## low-density amorphous InGaZnO4 (5.53 g/cm³), Ga atom (bonded to 4 O at 1.81 to 1.88 Å) (the higher in coupling of 2 such), defect-free, quenched sample 8
r2SCAN with semicore states results
remark: such values missed their lab check; a learned potential made the glass
nuclear quadrupole coupling constant C_Q of ⁷¹Ga: 20.9 MHz